First-principles data

When gas-phase ligand exchange between SiH3N(CH3)2 and Al(CH3)2Cl to form SiH2ClN(CH3)2 and AlH(CH3)2 is calculated with transition-state theory with Eckart tunneling on PW6B95-D3(BJ)//ωB97X-D3(BJ) (remark: not checked against measurements), the log10 of the high-pressure-limit rate constant (cm³ molecule⁻¹ s⁻¹) at 100 °C is -20.9, the log10 of the high-pressure-limit rate constant (cm³ molecule⁻¹ s⁻¹) at 200 °C is -19.9, the log10 of the high-pressure-limit rate constant (cm³ molecule⁻¹ s⁻¹) at 300 °C is -19.2 and the log10 of the high-pressure-limit rate constant (cm³ molecule⁻¹ s⁻¹) at 400 °C is -18.6.
We ran transition-state theory with Eckart tunneling on CCSD(T)//ωB97X-D3(BJ) on the gas-phase reaction HCl + Si(CH3)(OSiH3)3 → CH4 + SiCl(OSiH3)3 (second reactant: a molecular model of a methyl; surface modeled: a low-k organosilicate) (remark: not checked against measurements) and found that its log10 of the high-pressure-limit rate constant (cm³ molecule⁻¹ s⁻¹) at 100 °C is -37.8, its log10 of the high-pressure-limit rate constant (cm³ molecule⁻¹ s⁻¹) at 200 °C is -32.7, its log10 of the high-pressure-limit rate constant (cm³ molecule⁻¹ s⁻¹) at 300 °C is -29.4 and its log10 of the high-pressure-limit rate constant (cm³ molecule⁻¹ s⁻¹) at 400 °C is -27.0.
We ran transition-state theory with Eckart tunneling on ωB97M-V//ωB97X-D3(BJ) on AlF3 + SiH2 → Al(SiH2F)F2 (insertion, gas phase) (remark: this method missed its lab check on rates; in ωB97M-V at 300 °C it's limited by collisions, so only an upper bound; overstated, as the saddle lies below the reactants; may be far slower at low pressure) and found that its log10 of the high-pressure-limit rate constant (cm³ molecule⁻¹ s⁻¹) at 100 °C is -9.3, its log10 of the high-pressure-limit rate constant (cm³ molecule⁻¹ s⁻¹) at 200 °C is -9.3, its log10 of the high-pressure-limit rate constant (cm³ molecule⁻¹ s⁻¹) at 300 °C is -9.2 and its log10 of the high-pressure-limit rate constant (cm³ molecule⁻¹ s⁻¹) at 400 °C is -9.2.
When the gas-phase ligand exchange Ru(C2H5)Cp(CO)2 + AlH3 → RuHCp(CO)2 + AlH2(C2H5) is calculated with transition-state theory with Eckart tunneling on r²SCAN-D4//ωB97X-D3(BJ) (remark: not checked against measurements), the log10 of the high-pressure-limit rate constant (cm³ molecule⁻¹ s⁻¹) at 100 °C is -26.9, the log10 of the high-pressure-limit rate constant (cm³ molecule⁻¹ s⁻¹) at 200 °C is -24.2, the log10 of the high-pressure-limit rate constant (cm³ molecule⁻¹ s⁻¹) at 300 °C is -22.3 and the log10 of the high-pressure-limit rate constant (cm³ molecule⁻¹ s⁻¹) at 400 °C is -21.0.
When the gas-phase reaction SiCl(CH3)3 + SiH3NHSiH3 → Si(CH3)3(N(SiH3)2) + HCl (second reactant: a molecular model of an imide bridge; surface modeled: silicon nitride) is calculated with transition-state theory with Eckart tunneling on ωB97M-V//ωB97X-D3(BJ) (remark: not checked against measurements), the log10 of the high-pressure-limit rate constant (cm³ molecule⁻¹ s⁻¹) at 100 °C is -33.4, the log10 of the high-pressure-limit rate constant (cm³ molecule⁻¹ s⁻¹) at 200 °C is -29.7, the log10 of the high-pressure-limit rate constant (cm³ molecule⁻¹ s⁻¹) at 300 °C is -27.2 and the log10 of the high-pressure-limit rate constant (cm³ molecule⁻¹ s⁻¹) at 400 °C is -25.5.
We ran transition-state theory with Eckart tunneling on PW6B95-D3(BJ)//ωB97X-D3(BJ) on the gas-phase reaction RuO4 + SiF(OSiH3)3 → RuO3(OSi(OSiH3)3)F (second reactant: a molecular model of a fluoride; surface modeled: silica) (remark: not checked against measurements; a lower saddle may exist) and found that its log10 of the high-pressure-limit rate constant (cm³ molecule⁻¹ s⁻¹) at 100 °C is -34.5, its log10 of the high-pressure-limit rate constant (cm³ molecule⁻¹ s⁻¹) at 200 °C is -30.3, its log10 of the high-pressure-limit rate constant (cm³ molecule⁻¹ s⁻¹) at 300 °C is -27.5 and its log10 of the high-pressure-limit rate constant (cm³ molecule⁻¹ s⁻¹) at 400 °C is -25.6.
We ran transition-state theory with Eckart tunneling on PBE0-D3(BJ)//ωB97X-D3(BJ) on the gas-phase reaction of Pt(PF3)3 with Si2H6 giving the oxidative-addition product Pt(SiH3)2(PF3)3 (remark: the same calculation in ωB97M-V missed its lab check on rates; may be far slower at low pressure) and found that its log10 of the high-pressure-limit rate constant (cm³ molecule⁻¹ s⁻¹) at 100 °C is -16.0, its log10 of the high-pressure-limit rate constant (cm³ molecule⁻¹ s⁻¹) at 200 °C is -15.7, its log10 of the high-pressure-limit rate constant (cm³ molecule⁻¹ s⁻¹) at 300 °C is -15.5 and its log10 of the high-pressure-limit rate constant (cm³ molecule⁻¹ s⁻¹) at 400 °C is -15.3.
We ran transition-state theory with Eckart tunneling on PBE0-D3(BJ)//ωB97X-D3(BJ) on the gas-phase abstraction Rh(C2H4)2(acac) + H → Rh(CH3C(O)CHC(CH2)O)(C2H4)2 + H2 (acac: acetylacetonate) (remark: not checked against measurements) and found that its log10 of the high-pressure-limit rate constant (cm³ molecule⁻¹ s⁻¹) at 100 °C is -12.5, its log10 of the high-pressure-limit rate constant (cm³ molecule⁻¹ s⁻¹) at 200 °C is -12.1, its log10 of the high-pressure-limit rate constant (cm³ molecule⁻¹ s⁻¹) at 300 °C is -11.8 and its log10 of the high-pressure-limit rate constant (cm³ molecule⁻¹ s⁻¹) at 400 °C is -11.5.
We ran transition-state theory with Eckart tunneling on r²SCAN-D4//ωB97X-D3(BJ) (ωB97X-V for some structures) on the metathesis reaction RuCl4(g) + SiH3N(CH3)2(g) → Ru(N(CH3)2)Cl3(g) + SiH3Cl(g) (remark: not checked against measurements; a ground state's spin is unsure; overstated, as the saddle lies below the reactants) and found that its log10 of the high-pressure-limit rate constant (cm³ molecule⁻¹ s⁻¹) at 100 °C is -11.9, its log10 of the high-pressure-limit rate constant (cm³ molecule⁻¹ s⁻¹) at 200 °C is -12.8, its log10 of the high-pressure-limit rate constant (cm³ molecule⁻¹ s⁻¹) at 300 °C is -13.2 and its log10 of the high-pressure-limit rate constant (cm³ molecule⁻¹ s⁻¹) at 400 °C is -13.5.
We ran transition-state theory with Eckart tunneling on PW6B95-D3(BJ)//ωB97X-D3(BJ) on the gas-phase reaction HfCl4 + Si(NH2)4 → Hf(NH2)Cl3 + SiCl(NH2)3 (second reactant: a molecular model of an amino group; surface modeled: silicon nitride) (remark: not checked against measurements; the pair has a much lower bound form, so the molecule may stay on the site instead; another of the model's groups binds in the highest saddle, which may lie too low; overstated, as the saddle lies below the reactants; the pair may be trapped as a complex) and found that its log10 of the high-pressure-limit rate constant (cm³ molecule⁻¹ s⁻¹) at 100 °C is -12.4, its log10 of the high-pressure-limit rate constant (cm³ molecule⁻¹ s⁻¹) at 200 °C is -13.2, its log10 of the high-pressure-limit rate constant (cm³ molecule⁻¹ s⁻¹) at 300 °C is -13.7 and its log10 of the high-pressure-limit rate constant (cm³ molecule⁻¹ s⁻¹) at 400 °C is -14.0.
We ran transition-state theory with Eckart tunneling on ωB97M-V//ωB97X-D3(BJ) on the gas-phase reaction of Pt(CH3)2 with H2O giving the oxidative-addition product PtH(CH3)2(OH) (remark: this method missed its lab check on rates; may be far slower at low pressure) and found that its log10 of the high-pressure-limit rate constant (cm³ molecule⁻¹ s⁻¹) at 100 °C is -23.9, its log10 of the high-pressure-limit rate constant (cm³ molecule⁻¹ s⁻¹) at 200 °C is -21.6, its log10 of the high-pressure-limit rate constant (cm³ molecule⁻¹ s⁻¹) at 300 °C is -20.1 and its log10 of the high-pressure-limit rate constant (cm³ molecule⁻¹ s⁻¹) at 400 °C is -18.9.
We ran transition-state theory with Eckart tunneling on r²SCAN-D4//ωB97X-D3(BJ) on the gas-phase ligand exchange Mo(CH2CHCH2)Cp(CO)2 + AlH3 → MoHCp(CO)2 + AlH2(CH2CHCH2) (remark: not checked against measurements; one step's saddle wasn't found in DFT; the pair may be trapped as a complex) and found that its log10 of the high-pressure-limit rate constant (cm³ molecule⁻¹ s⁻¹) at 100 °C is -23.2, its log10 of the high-pressure-limit rate constant (cm³ molecule⁻¹ s⁻¹) at 200 °C is -19.9, its log10 of the high-pressure-limit rate constant (cm³ molecule⁻¹ s⁻¹) at 300 °C is -18.3 and its log10 of the high-pressure-limit rate constant (cm³ molecule⁻¹ s⁻¹) at 400 °C is -17.5.
We ran transition-state theory with Eckart tunneling on r²SCAN-D4//ωB97X-D3(BJ) on the gas-phase reaction H2O + cyclo[OSiH2OSiH2OSiH2] → HOSiH2OSiH2OSiH2OH (second reactant: a molecular model of a siloxane ring of three Si; surface modeled: silica) (remark: not checked against measurements) and found that its log10 of the high-pressure-limit rate constant (cm³ molecule⁻¹ s⁻¹) at 100 °C is -26.7, its log10 of the high-pressure-limit rate constant (cm³ molecule⁻¹ s⁻¹) at 200 °C is -23.7, its log10 of the high-pressure-limit rate constant (cm³ molecule⁻¹ s⁻¹) at 300 °C is -21.8 and its log10 of the high-pressure-limit rate constant (cm³ molecule⁻¹ s⁻¹) at 400 °C is -20.4.
We ran transition-state theory with Eckart tunneling on r²SCAN-D4//ωB97X-D3(BJ) on the gas-phase reaction Al(CH3)3 + Si(NH2)(OSiH3)3 → Al(NHSi(OSiH3)3)(CH3)2 + CH4 (second reactant: a molecular model of an amino group on oxide; surface modeled: silicon oxynitride) (remark: not checked against measurements) and found that its log10 of the high-pressure-limit rate constant (cm³ molecule⁻¹ s⁻¹) at 100 °C is -15.5, its log10 of the high-pressure-limit rate constant (cm³ molecule⁻¹ s⁻¹) at 200 °C is -15.7, its log10 of the high-pressure-limit rate constant (cm³ molecule⁻¹ s⁻¹) at 300 °C is -15.8 and its log10 of the high-pressure-limit rate constant (cm³ molecule⁻¹ s⁻¹) at 400 °C is -15.8.
We ran transition-state theory with Eckart tunneling on ωB97M-V//ωB97X-D3(BJ) on the silylation channel of the gas-phase IrCl3 + SiH4 reaction leading to Ir(SiH3)Cl2 + HCl (remark: not checked against measurements; in ωB97M-V at 300 °C it's limited by collisions, so only an upper bound; overstated, as the saddle lies below the reactants; strong spin-orbit coupling is left out) and found that its log10 of the high-pressure-limit rate constant (cm³ molecule⁻¹ s⁻¹) at 100 °C is -9.4, its log10 of the high-pressure-limit rate constant (cm³ molecule⁻¹ s⁻¹) at 200 °C is -9.4, its log10 of the high-pressure-limit rate constant (cm³ molecule⁻¹ s⁻¹) at 300 °C is -9.5 and its log10 of the high-pressure-limit rate constant (cm³ molecule⁻¹ s⁻¹) at 400 °C is -9.7.
We ran transition-state theory with Eckart tunneling on CCSD(T)//ωB97X-D3(BJ) on the vapor-phase conversion of MoO2Cl2 and CH3 into MoO2Cl and CH3Cl by an abstraction mechanism (remark: not checked against measurements; its basis overbinds saddles with such heavy atoms, so the barrier is probably too low) and found that its log10 of the high-pressure-limit rate constant (cm³ molecule⁻¹ s⁻¹) at 100 °C is -22.9, its log10 of the high-pressure-limit rate constant (cm³ molecule⁻¹ s⁻¹) at 200 °C is -20.8, its log10 of the high-pressure-limit rate constant (cm³ molecule⁻¹ s⁻¹) at 300 °C is -19.4 and its log10 of the high-pressure-limit rate constant (cm³ molecule⁻¹ s⁻¹) at 400 °C is -18.5.